Calculated properties

According to PBEsol ΔSCF on r2SCAN+rVV10 geometries, an F atom (in ClF2; bonded to Cl; F-Cl 1.65 Å) of reacted ClF3 (split into ClF2 (on O) and F (on Hf)) on monoclinic HfO2 with a fluorinated (001) face carrying bridging fluorine at an areal density of 7.6 nm⁻² (adsorbate coverage of 0.95 per nm²) (remark: its lab check passed, but had no case like this; one of several forms of this termination; the surface is metastable, as it has a lower form; other products may be lower; less sure, as electrons probably drifted into a level that the hole pulls down) has a F 1s BE (vs. E_vac of the adsorbate-free surface, one-point calibration to experiment) of 692.37 eV. According to r2SCAN ΔSCF on r2SCAN+rVV10 geometries, an F atom (bonded to 2 Ti of the surface) of reacted F2 (split into 2 × F (on Ti)) on chlorinated rutile TiO2(110), with 2.6 terminal Cl and 2.6 bridging Cl per nm² (adsorbate coverage of 0.87 per nm²) (remark: its lab check passed, but had no case like this; other products may be lower) has a F 1s BE (vs. E_vac of the adsorbate-free surface, one-point calibration to experiment) of 691.12 eV. At the PBEsol ΔSCF on r2SCAN+rVV10 geometries level, a surface F atom (bonded to Al, and to Si of the adsorbate; level with the adsorbate-free surface's top heavy atom) beside reacted SiH2Cl2 (split into ClH2Si (on Al and F) and Cl (on Al)) on F-covered AlN(0001) (3 F per 4 topmost Al) (adsorbate coverage of 1.00 per nm²) (remark: its lab check passed, but had no case like this; the slab has an unscreened polarization field; the slab's own field lowers the top's lines by roughly 0.55 eV against the substrate's; other products may be lower) shows a F 1s BE (vs. E_vac of the adsorbate-free surface, one-point calibration to experiment) of 694.61 eV. According to r2SCAN ΔSCF on r2SCAN+rVV10 geometries, an F atom (bonded to 2 Zn of the surface) of reacted F2 (split into 2 × F (on Zn)) on fluorinated w-ZnO(10-10), 11.9 F nm⁻² (adsorbate coverage of 0.75 per nm²) (remark: its lab check passed, but had no case like this; the surface is metastable, as it has a lower form; other products may be lower) has a F 1s BE (vs. E_vac of the adsorbate-free surface, one-point calibration to experiment) of 691.44 eV. According to r2SCAN ΔSCF on r2SCAN+rVV10 geometries, an F atom (in F5W; bonded to W) of the adsorbed product of the step WF6 → WF5* + F* on bare Co(0001) (coverage 1.19 per nm²) (remark: its lab check passed, but had no case like this; the product may have lower forms) has a F 1s core-level binding energy relative to EF (calibrated against one experimental peak) of 684.25 eV. At the HSE06 ΔSCF on r2SCAN+rVV10 geometries level, an F atom (bonded to Ga of the surface) of reacted ClF3 (split into Cl (on As), F (on As) and 2 × F (on Ga)) on bare GaAs(110) (coverage 0.74 per nm²) (remark: its lab check passed, but had no case like this; other products may be lower) shows a F 1s BE (vs. E_vac of the adsorbate-free surface, one-point calibration to experiment) of 688.63 eV. At the RPBE ΔSCF on r2SCAN+rVV10 geometries level, an F atom (bonded to N; one of 3 alike) of intact adsorbed NF3 on bare W(110) (coverage 0.88 per nm²) (remark: its lab check passed, but had no case like this; at best metastable, as a reacted form is lower) shows a F 1s core-level binding energy relative to EF (calibrated against one experimental peak) of 685.90 eV. At the r2SCAN ΔSCF on r2SCAN+rVV10 geometries level, an F atom (bonded to Ti, and to Ir of the surface; F-Ti 1.93 Å, F-surface Ir 2.14 Å) of intact adsorbed TiF4 on Ir(111) with a quarter monolayer of O adsorbed at fcc hollows in a (2×2) pattern (adsorbate coverage of 0.98 per nm²) (remark: its lab check passed, but had no case like this; partly dissociated, with a bond stretched by over 18%; a bond of the surface opens) shows a F 1s core-level binding energy relative to EF (calibrated against one experimental peak) of 683.63 eV. According to r2SCAN ΔSCF on r2SCAN+rVV10 geometries, an F atom (in F4H3N2W; bonded to W) of the adsorbed product of the step O-WF5* + N2H4 → O-WF4(NHNH2)* + HF (earlier: WF6 binds at O-H and loses F as HF) on α-cristobalite SiO2(101) with 4.9 single silanols per nm² (coverage 0.61 per nm²) (remark: its lab check passed, but had no case like this; the product may have lower forms; less sure, as electrons probably drifted into a level that the hole pulls down) has a F 1s BE (vs. E_vac of the adsorbate-free surface, one-point calibration to experiment) of 691.19 eV. At the PBEsol ΔSCF on r2SCAN+rVV10 geometries level, an F atom (in F4W; bonded to W) of the adsorbed product of the step O-H* + O-WF5* → (O)2WF4* + HF (earlier: WF6 binds at O-H and loses F as HF) on amorphous InGaZnO4 with 6.9 OH per nm² (coverage 0.86 per nm²) (remark: its lab check passed, but had no case like this; one small patch, and a learned potential made the glass; the surface is metastable, as it has a lower form; the product may have lower forms; less sure, as electrons probably drifted into a level that the hole pulls down) shows a F 1s BE (vs. E_vac of the adsorbate-free surface, one-point calibration to experiment) of 690.46 eV.